When interstitial H near the interface of HfO2 on Ga-terminated GaAs(001) (2.5 Å into the GaAs from interface 2, the lower cation-terminated (001) face of GaAs against HfO2, bonded to 1 As at charge +1, bonded to 1 Ga at charge -1) is calculated with DFT-r2SCAN (remark: one site in one model; the same calculation in HSE06 missed its lab check), the effective electron correlation energy, U_eff, of the defect in charge state 0 is -0.77 eV. We ran rev-vdW-DF2 on the reaction CH3OH* → CH3* + OH* on Ru(10-15) precovered with 2.4 Me-amd per nm² (1.69 nm² cell, Me-amd: N,N'-dimethylacetamidinate) (remark: not checked against measurements) and found that its reaction energy with each species adsorbed separately is -0.84 eV. When an isolated Zn adatom at the B-type step (triangular microfacet) on Ir(111) is calculated with RPBE (remark: the same calculation in r2SCAN+rVV10 missed its lab check on barriers), the terrace hopping barrier, upper terrace is 0.119 eV, the barrier to adatom hopping along the ascending step edge, on the lower terrace side is 0.218 eV, the step-down diffusion barrier via the hopping mechanism, relative to the upper-edge site is 0.143 eV and the E$_{ES}$ (hopping), descent saddle relative to terrace saddle is -0.050 eV. When a short-circuited Ru(0001)/wurtzite AlN(0001)/Ru(0001) capacitor (8 cation planes thick, hcp Ru strained to fit the film, abrupt single-domain model, with 2/3 N added for each outermost cation at its top interface, at the top electrode) is calculated with PBEsol on r²SCAN+rVV10 geometries (remark: the same calculation in r2SCAN+rVV10 missed its lab check; includes any change in the interface's bonding), the n-type SBH difference between polarization states (away from minus toward the electrode) is -1.16 eV. When an In atom (bonded to 6 O; 3.97 Å from the defect) at an O vacancy (charge 0; the missing O was bonded to 3 Ga; nearest metals Ga at 1.2 Å, Ga at 1.7 Å, Ga at 3.0 Å, Zn at 3.1 Å and Ga at 3.5 Å) in amorphous phase of In-Ga-Zn-O with 1:4:1 cation stoichiometry is calculated with HSE06 on r²SCAN geometries (remark: such values missed their lab check, which had only other elements; a learned potential made the glass), the QCC C_Q for In-115 is -171 MHz. When the band of the bend of OH bonded to two Hf (the higher in wavenumber of 2 such; one mode per cell) at the reacting site after the step O-H* + MoF6 → O-MoF5* + HF on hydroxylated (-111) surface of monoclinic HfO$_2$ with 2.3 terminal OH/nm² and 2.3 bridging OH/nm² (1.3 nm² per periodic cell) is calculated with rev-vdW-DF2 (remark: not checked against measurements; other bonds also changed, which the equation doesn't show; the product may have lower forms), the integrated IR absorption intensity per cell, polarised along the surface normal is 1.7 km/mol. We ran HSE06 on r²SCAN geometries on a metal with a share of the trapped electrons at an O vacancy (charge 0) in amorphous phase of In-Ga-Zn-O with 5:1:6 cation stoichiometry (remark: such values missed their lab check, which had only other elements; a learned potential made the glass; some sites may ionize in a larger cell; some sites include a lasting rearrangement of the glass) and found that its average magnitude of C_Q = e²qQ/h for ¹¹⁵In over the 3 sites with In–O coordination number 5 is 218 MHz. We ran r²SCAN+rVV10 on polar orthorhombic (Pca21) Hf0.5Zr0.5O2 with Zn on 3.12% of the cation sites and compensating vacancies on 1.56% of the O sites ((111) film at -2% biaxial strain, one quasi-random Zr16Hf15ZnO63 cell, lowest unconstrained path found for polarization reversal in 32 formula units) and found that its saddle-point volume per cation site is 33.15 Å3 and its theoretical VBM–CBM gap (at the transition state) is 4.08 eV.